TASK predicts that an N dangling bond (backed by three Ga) with Se in place of the N near the interface of Si3N4 on the polar faces of Al0.25Ga0.75N (1.0 Å into the Al0.25Ga0.75N from interface 2, the N face, (000-1), of Al0.25Ga0.75N against Si3N4) (remark: one site in one model; the same calculation in HSE06 missed its lab check) has a (+2/+1) charge transition level above the VBM of Al0.25Ga0.75N of 0.48 eV and a (+1/0) charge transition level above the VBM of Al0.25Ga0.75N of 0.79 eV.
r²SCAN+rVV10 gives the reaction Ga-O-H* + SiH3(NiPr2) → Ga-O-SiH3* + HNiPr2 (next cycle's ligand exchange; following O-H* + GaMe3 → O-GaMe2* + CH4 and then O-GaMe2* + H2O → O-GaMe(OH)* + CH4 and then O-GaMe(OH)* + H2O → O-Ga(OH)2* + CH4; the grafted Ga is bonded to one O and one OH of the surface) on (101) face of α-cristobalite (SiO2) bearing 4.9 single silanols (≡Si–OH) per square nanometre (simulation box cross-sectional area: 1.63 nm2) (remark: the reference surface relaxed to a lower form; the starting fragment isn't quite the equation's) a zero-point correction to the activation barrier (from an intermediate) of -0.03 eV, a ZPE correction to the TS energy (relative to separated reactants) of -0.01 eV, a ZPE correction to E_ads (before reaction) of -0.02 eV and a ΔZPE (separated reactants → separated products) of 0.02 eV.
r²SCAN on r²SCAN+rVV10 geometries predicts that a C atom (in CH3; bonded to 3 H, and to Ga of the surface; one of 2 alike) of reacted GaMe3 (split into CH3Ga (on Ga and N) and 2 × CH3 (on Ga)) on clean GaN(10-10) slab (adsorbed at a surface density of 1.01 × 10¹⁴ per cm²) (remark: other products may be lower) has a Bader atomic charge q(C) in the electronic ground state of -0.41 e, a final-state partial charge on C from Bader analysis, including the charge of the core hole of -1.24 e and a screening electrons gained by the adsorbate with the core hole (Bader count, which overstates charge transfer) of 0.38.
r²SCAN+rVV10 gives the band of the rock of BH2 bonded to two Ge (mixed with the twist of BH2 bonded to two Ge; one mode per cell) at the reacting site after the step B2H6(g) → BH3* + BH3(g) (at two bonded surface atoms (bare Ge and bare Ge)) on Ge(110) surface with all other sites capped by H (computational cell 1.4 nm² in area) (remark: not checked against measurements; the product may have lower forms) a surface-normal component of the infrared intensity per cell of 0.2 km/mol.
DD-r²SCAN predicts that Bi on In's site in zinc-blende InP (F-43m) (net spin 1 μB at charge +1 and 0 μB at charge 0) (remark: such values missed their lab check) has an emission FWHM at 0 K for electron capture in charge state +1 of 0.15 eV and a photoluminescence linewidth at 0 K for recombination of a valence-band hole with the defect in charge state 0 of 0.14 eV.
r²SCAN+rVV10 gives a surface Hf atom (bonded to 5 O and N, and to Cl of the adsorbate; 1.2 Å below the adsorbate-free surface's top heavy atom) beside intact adsorbed BCl3 on HfO2(001) (monoclinic, aminated, 3.8 bridging NH2 + 3.8 bridging OH per nm²) (adsorbed at a surface density of 0.95 × 10¹⁴ per cm²) (remark: the surface is metastable, as it has a lower form) a distance from Hf to its nearest bonded O neighbour of 2.07 Å, a longest Hf–O bond length of 2.19 Å, an internuclear distance of the hafnium-nitrogen bond of 2.17 Å and a distance from surface Hf to the bonded Cl atom of the adsorbate of 2.92 Å.
DD-PBE0 on HSE06 geometries predicts that a defect pair of a Se substitutional and an Al substitutional in diamond cubic elemental silicon (charge 0, spin 1/2, about C3v symmetry, nucleus: Si with 3 Si at 2.34 Å and 1 Se at 2.50 Å, with the most spin, mean of 3 alike) (remark: probably depends on the cell's size) has a Voronoi spin population of the atom of 0.112 electrons.
r2SCAN predicts that a defect pair of a Hf-on-Si substitution and a C-on-Si substitution in beta-trisilicon tetranitride (charge -2, atom: N with 1 C at 1.31 Å, 1 Si at 1.74 Å and 1 Hf at 2.11 Å, 1.3 Å from the defect) has a ground-state q_Bader(N) of -1.75 e and a shift in the QTAIM atomic charge of N from its value in the defect-free crystal of 0.56 e.
r²SCAN+rVV10 predicts that ZrO2 in the polar orthorhombic Pca2_1 phase (film constrained in plane to the (101) net of the polar phase, biaxially strained by +1%, in its own energetically favored orientation) has a volume/cation of 34.30 Å³ and an in-plane film stress, averaged over the two in-plane directions (tensile > 0) of 3.5 GPa.
DD-RSH-CAM predicts that Sc on Mo's site in 2H-MoS2 (P63/mmc) (remark: less sure for a partly filled d or f shell; this method missed its lab check) has a trap depth Ec − Et (2-/1-) of 0.50 eV.
rev-vdW-DF2 predicts that the HCOOH* → COOH* + H* step on the (0001) facet of Ru precovered with 0.6 p-cymene per nm² (1.59 nm² cell, cymene: p-cymene) has a length of the breaking C-H bond in the transition state of 1.37 Å, a magnitude of the imaginary vibrational wavenumber at the saddle point, slab kept rigid of 365 cm-1, a net charge on the adsorbate at the saddle point (Bader partitioning) of -0.59 e and a zero-point energy contribution to the forward activation barrier of -0.13 eV.
PBEsol gives Bi_2/θ-TaN(0001) with 1 ML NH occupying the next N sites (most stable isomer not lying flat on the surface) (remark: an idealized termination) a smallest Bi-Bi separation within the cluster of 2.65 Å, a d_min(H_surf) of 2.83 Å, a cluster charge by Bader (QTAIM) partitioning of -0.09 e, a ms of the cluster (Hirshfeld, net) of 0.0 μ_B and an adhesion energy relative to the free cluster frozen in its supported geometry (positive = bound) of 0.21 eV.
r2SCAN predicts that an In atom (bonded to 5 O; to 6 O without the defect; 2.64 Å from the defect) at an O vacancy (charge 0; the missing O was bonded to 4 In; nearest metals In at 1.7 Å, In at 2.2 Å, In at 2.3 Å, In at 2.6 Å and In at 3.8 Å) in amorphous In2O3 (remark: not checked against measurements; a learned potential made the glass; it may ionize in a larger cell; includes a lasting rearrangement of the glass; with the core hole its sign may differ) has an initial-state In 1s core-level binding energy shift relative to the In average in the defect-free film of 0.51 eV and an initial-state In 1s core-level binding energy shift relative to the same atom in the defect-free structure of 0.31 eV.
r²SCAN+rVV10 gives the reaction Si-Si + CH3OH → Si-OCH3 + H-Si of one molecule with one Si-Si bond in hydrogenated amorphous Si network (H12Si108) in which 10% of the atoms are H (at one 2.47 Å bond picked for a low transition state, with the attacked Si bonded to 4 Si, and the leaving Si to 4 Si at angles of 102°, 104° and 135° to the bond, at the transition state) (remark: a learned potential made the glass; other bonds change too; the highest of 3 saddles) a Bader charge on Si at the site of attack of -0.05 e, a leaving Si Bader charge of 0.06 e, a QTAIM charge of the molecule's O atom of -1.32 e and a Bader charge q(H) of the transferred atom of -0.01 e.
PBE0-D3(BJ)//ωB97X-D3(BJ) gives the gas-phase dissociative electron attachment e⁻ + SeCl(NHtBu) → SeCl⁻ + NHtBu (remark: not checked against measurements) an Eth (thermochemical, 0 K) of 0.18 eV.
HSE06 predicts that Si on Hf's site near the interface of monoclinic HfO2(001) on amorphous SiO2 (0.4 Å into the monoclinic HfO2 from interface 2, at a site bonded to 7 O, Fermi level at the VBM of monoclinic HfO2, against Si and hcp Hf) (remark: one site in one model; includes a wider rearrangement of the stack; a hybrid's energy for a metal is a doubtful reference; not checked against measurements) has a ΔEf, charge state +1 of 1.82 eV and a ΔEf, charge state -1 of 8.27 eV.
r2SCAN gives amorphous Zr41Si11N48 with one added Ge atom (seeded in the largest open-volume sites and relaxed, site-averaged) (remark: a learned potential made the glass) a net atomic charge of Ge at its resting site from Bader analysis of -1.07 e, a volume assigned to germanium at rest by Bader partitioning of the charge density of 25.7 Å³, a magnetic moment on Ge at its relaxed site of 0 μ_B and a minimum interatomic distance to Ge at its resting site of 2.37 Å.
r²SCAN+rVV10 predicts that the ligand transfer F* + Hacac → acac* + HF, which hands acac to a top Al atom (originally bonded to 5 F) on α-AlF3 (11-20) surface (periodic surface cell, 1.39 nm² in area) has a zero-point energy correction to the pre-reaction adsorption energy of 0.02 eV.
ωB97M-V/SMD//B3LYP-D4 predicts that Ge-Si bond oxidation by H2O2 + NH3 in water (SiGe, cluster model Ge(SiH3)3-SiH3) (stepwise oxidation by 1 molar preassociated etchant with 3 added explicit waters) (remark: this method missed its lab check; ωB97M-V's barriers for Ge and SiGe are far above those from measured etch rates) has a Gibbs free energy of activation ΔG‡ at 25 °C for the greatest climb from the reactants or any previously reached minimum of 63.9 kJ mol⁻¹ and a log10(k_Eyring/s⁻¹) per bond at 25 °C with 1 mol/L pre-associated etchant of 1.6.
rev-vdW-DF2 predicts that F incorporated interstitially just under the mixed Si–Ti termination of Ti5Si3(0001) (2 F adatoms per cell (4.2 nm⁻²), the most weakly bound one moved to its preferred subsurface site no deeper than 2.15 Å while the rest remain adsorbed) (remark: this method missed its lab check on pure metals; run without spin, though it may be magnetic) has a ΔE vs. F(ads) of 0.69 eV.
r2SCAN gives an added N atom (bonded to 1 Si at 1.74 Å and 3 Mo at 2.14 Å; 1.5 Å outside the electrode's outer plane) at N on O's site (1.5 Å outside the electrode's outer plane) in a stack of amorphous SiO2 between Mo(110) electrodes with 1.8 more O per nm² (remark: one small model of the interface; the stack has a lower, rebuilt form) a net atomic charge of N from Bader analysis of the ground state of -1.83 e.
HSE06-D3(BJ)//r²SCAN+rVV10 gives the reaction YH* + F* + SiH4(g) → YH2* + SiH3F(g) at a top Y atom (originally bonded to 3 O and 3 F) on fluorinated bixbyite Y2O3(111), with 3.1 F per nm² (1.94 nm² cell) (remark: not checked against measurements) a reaction energy of the ligand's uptake of 1.24 eV.
HSE06 ΔSCF on r²SCAN+rVV10 geometries predicts that a surface Ga atom (bonded to 2 O and 2 F, and to Cl of the adsorbate; 1.2 Å below the adsorbate-free surface's top heavy atom; one of 2 alike) beside reacted SiMe3Cl (split into C3H9Si (on F) and Cl (on Ga)) on fluorinated β-Ga2O3(010), with 2.9 terminal F and 8.7 bridging F per nm² (coverage 0.73 per nm²) (remark: its lab check passed, but had no case like this; the surface is metastable, as it has a lower form; other products may be lower) has a Ga 2p3/2 CLS relative to the substrate component of 0.91 eV.
HSE06 predicts that a V_O–H complex near the a-SiO2/β-Ga2O3(-201) interface (β-Ga2O3, d = 1.0 Å from interface 1) (remark: one site in one model; a nearby site is lower; a lower state of another sort isn't counted; the passivant doesn't stay bonded at the defect; includes a wider rearrangement of the stack; its depth differs with its charge; not checked against measurements) has a passivation reaction energy (negative if exothermic) exchanging atoms with H2 molecules (Fermi level at mid-gap of β-Ga2O3) of -2.19 eV.
r2SCAN gives Sn_Al at a c-type screw threading dislocation in aluminium nitride (AlN) (P63mc) (b = [0001], line direction [0001], lowest-energy core found, one defect every 10.0 Å along the line) (remark: this method missed its lab check in Si) an Eb to the dislocation (q = +1, Eb > 0 attractive) of 1.61 eV, an Eb to the dislocation (q = 0, Eb > 0 attractive) of 3.32 eV and an Eb to the dislocation (q = -1, Eb > 0 attractive) of 4.71 eV.
harmonic transition-state theory on rev-vdW-DF2 gives CoH(PF3)4(ads) → Co(PF3)4(ads) + H(ads) on CoSi2(111) (Si termination, Cl precoverage 5.4 nm⁻²) (slab area 1.49 × 10⁻¹⁴ cm² per cell) (remark: this method missed its lab check on clean surfaces' barriers; only an estimate, as no saddle converged; may be too fast, as any rise to the separated fragments isn't counted) a log10 k_fwd (s⁻¹) at 200 °C of 5.6, a log10 k_fwd (s⁻¹) at 300 °C of 6.8, a log10 k_fwd (s⁻¹) at 400 °C of 7.7 and a log10 γ (reaction probability per gas-phase collision with the surface, no blocking by the layer, 300 °C) of -4.7.
DD-PBE0 on HSE06 geometries predicts that a Ge-vacancy complex in cubic diamond (carbon) (charge +1, spin 1/2, about C2h symmetry, nucleus: Ge with 6 C at 2.02 to 2.04 Å, part of the defect, 2.02 Å from the atom with the most spin) (remark: the sign means little, as η is near 1) has a ⁷³Ge quadrupolar coupling constant of 16.9 MHz.
r2SCAN predicts that diffusion of zinc along the Σ3 (112)[1-10] symmetrical tilt grain boundary in body-centered cubic molybdenum (remark: this method missed its lab check) has an E(substitutional Zn) − E(most stable Zn state there) of 0.00 eV and an energy difference between the substitutional Zn–vacancy pair on Mo sites and the most stable state of Zn there of 2.55 eV.
r²SCAN molecular dynamics predicts that the recoil ejection of TiO3 from the surface of initially bare TiN(100), with N replaced by O at 8.4 per nm² (collective kick of the TiO3 unit (shared ligands in) along the surface normal, outward, 2 Ti–N and 12 O–Ti bonds to the surface, Ti at −0.36 Å relative to the highest atom, 0.71 nm² cell, 0 K) (remark: not checked against measurements; the threshold for a recoil of one of its atoms alone could be quite different) has an Eth for ejection of Ti as TiO2 of 22.8 eV.
r2SCAN gives a W-on-Si substitution in 3C-carborundum (total spin moment of 0 μB in the +2 charge state and 1 μB in the +1 charge state) (remark: such energies were too low in their lab check) a vertical optical emission energy, conduction band to defect, charge +2 before capture of 0.61 eV, a vertical electron photoionization energy of the defect in charge state +1 of 1.20 eV, a classical (Franck-Condon) emission energy for radiative hole capture at charge +1 of 0.52 eV and an E_opt (vertical), hole photoionization to the valence band from charge +2 of 1.11 eV.
HSE06 predicts that a Li interstitial defect in α-germanium monoselenide (Pnma) (Δμi = 0 for all elements, relative to the elemental phases) (remark: a lower state may be missing; not checked against measurements) has a midgap formation energy of -0.75 eV, an equilibrium charge state for a mid-gap Fermi level of 1 e and a defect formation energy of the +1 charge state for EF at the valence band edge of -1.43 eV.
r²SCAN ΔSCF gives a Zn atom (neighbours O at 1.93, 1.99 and 2.02 Å; H at 1.68 Å; nearest metal In at 3.09 Å; 1.68 Å from the defect) at an O vacancy holding one H (charge -1; as H on metal; the missing O was bonded to 2 In and 2 Zn; nearest metals Zn at 1.9 Å, In at 2.1 Å, Zn at 2.7 Å, In at 3.0 Å and Ga at 3.2 Å) in amorphous indium gallium zinc oxide with an atomic ratio of In:Ga:Zn = 1:1:2 (remark: not checked against measurements; a learned potential made the glass; metals trap two of the electrons, and in HSE06 such forms are almost never as stable as charge +1; without the cell's charged background, about 0.2 eV higher per unit of positive charge) a Zn 2p core-level binding energy shift relative to the Zn average in the defect-free film of 0.57 eV.